Simulation summary

According to DFT-r2SCAN, the (100) surface of magnesium zinc beryllium telluride (MgZn2Be2Te5) [P-4m2] has an E_surf of 0.34 J/m².
According to DFT-r2SCAN, the CaAl3SiN5 (10-2) surface [P2_1] has an E_surf of 1.75 J/m².
According to r2SCAN+rVV10, the (20-21) surface of zirconium aluminum nitride (Zr2AlN) [P6_3/mmc] has an E_surf of 1.96 J/m².
At the r2SCAN+U level, the MgNiIr5CdB2 (350) surface [Cmmm] (nonmagnetic calculation) shows an E_surf of 2.03 J/m².